transition-state theory on r2SCAN+rVV10 (no better than guessing on published processes) run on bare Mo(110) versus bare amorphous Al2O3, initial uptake of MoCl5 after the inhibitor aniline (100 Pa; a layer with a one-molecule gap in each cell wherever it stays), precursor at 10 Pa (remark: this method missed its lab check on sticking probabilities; first steps on ideal surfaces, not a film's selectivity; one patch of a glass that a learned potential made; this approach missed its lab check on selectivity; uptake on Mo(110) may be too high; uptake on bare Al2O3 may be too high) finished: log10 of the uptake rate on Mo(110) over that on bare Al2O3 (250 °C) = 0.0, log10 of the uptake rate on Mo(110) over that on bare Al2O3 (400 °C) = 0.0, log10 of the uptake rate on Mo(110) over that on bare Al2O3 (550 °C) = 0.0